Calculated properties

crystal; symmetry; case; method; result
trigonal Rb5Ti4O6F9; P-3m1; -; DFT-HSE06; total magnetic moment per atom 0.00 μB per atom
cubic Mn3CoN; Pm-3m; -; DFT-r2SCAN; average volume per atom 12.1 Å³/atom
Ag13Te; Cmcm; -; r2SCAN+rVV10; E_f -0.01 eV atom⁻¹
Na2CdGeS4; I-4; -; r2SCAN+rVV10; average volume per atom 24.2 Å³/atom
Ni2GaGe3; R3m; -; DFT-r2SCAN; total magnetic moment per atom 0.00 μB per atom
monoclinic La7Sc8ThO24; Pm; (001)-oriented surface; DFT-r2SCAN; γ_surf 1.25 J/m^2
rhombohedral AlSiTe3; R-3; point defect H_i; the study of a defect (r2SCAN+rVV10, against HSE06's band edges); ΔEf of the defect at midgap under optimal growth conditions for its formation 1.58 eV
As6S5; P1; -; r2SCAN+rVV10; E_f -0.13 eV atom⁻¹